[DFT-PBEsol] Al2Ga2InN5 (R3m), neutral Ga-site vacancy (V_Ga) (site 2 of 2), supercell size: 30 atoms, reference: pure elements: defect formation energy = 7.21 eV
[DFT-r2SCAN] YSc2In3N6 (C2/m), (100) surface, 13.9 Å film: mean distance to the nearest neighbour = 2.278 Å, distance between the film's outermost nuclei = 11.77 Å, shortest distance between two atoms = 2.204 Å
[DFT-PBE] AlO3Sc (R3c): static permittivity = 16.2
[DFT-PBEsol] TiNbRuAl2 (I4mm), (110) surface, 8.7 Å film: calculated band gap = 0.00 eV
[DFT-PBE] (100)-oriented AgIn4Ni surface (I422), film 10.2 angstroms in thickness: density of states within about 0.2 eV of the Fermi level = 0.475 states/eV per atom
[DFT-PBEsol] Al10CuLiO16 (P2/m), Zn atom occupying an Al lattice site (Zn_Al) (site 4 of 5), 1 of 10 replaced: lattice constant a = 5.663 Å, lattice constant b = 5.683 Å, lattice constant c = 7.984 Å, mean distance from the doped site to its 4 nearest neighbours = 1.937 Å, change in volume per atom = 1.135 %
[DFT (LDA)] ClMnPZn (R3m), two-dimensional structure, 3-layer stack (remark: not the ground state): largest spin moment on one atom = 4.147 μB
[DFT-PBE] TaW (Cmmm): density of states within about 0.2 eV of the Fermi level = 0.728 states/eV per atom, mean Fermi velocity = 6.534 10⁵ m/s
[DFT-PBEsol] C3Si8Sn (Cm): energy of formation = 0.15 eV/atom
[DFT-PBE] Ge2SnSiO8 (P-1): calculated band gap = 1.49 eV
[rev-vdW-DF2] C5Nb2Ta3 (C2/m), neutral Ta-site vacancy (V_Ta) (site 2 of 2), 30-atom supercell: density of states within about 0.4 eV of the Fermi level = 0.273 states/eV per atom
[PET-OMat-S (machine-learned potential)] B2NP (R3m), neutral P on the B site (P_B) (next to 3 N and 1 P), supercell size: 28 atoms, reference: pure elements: defect formation energy = 2.54 eV
[rev-vdW-DF2] AgAuMg2Zn2 (P-6m2), Cd atom occupying a Zn lattice site (Cd_Zn) (next to 3 Au), 1 of 12 replaced: density of states within about 0.4 eV of the Fermi level = 0.264 states/eV per atom
[PET-MAD-S 1.6 (machine-learned potential)] B2 WMo (Pm-3m): energy of formation = 0.00 eV/atom
[MACE-MPA-0+D3(BJ) (machine-learned potential)] Bi2S5Sb6SeTe6 (Pm): shear modulus (Hill average) = 16.93 GPa, Young's modulus (Hill average) = 43.86 GPa, highest zone-centre vibration of the computed cell = 250.4 cm⁻¹, energy of mixing from BiSb3Se3Te3 and BiSb3S3Te3 in the R3m structure = -0.821 meV/atom, Poisson's ratio (Hill average) = 0.295
[PBE+D4] AlInSb2 (P-4m2): volume = 31.8 Å³/atom